{"formula": "Ce2W9O27", "sg": "P2/m", "xc": "DFT-r2SCAN", "remark": "the magnetic order is undecided", "net magnetic moment μ [μ_B/atom]": 0.0}
{"formula": "cesium vanadium chloride (Cs3V2Cl9)", "sg": "P-3m1", "xc": "r2SCAN+rVV10", "net magnetic moment μ [μ_B/atom]": 0.0}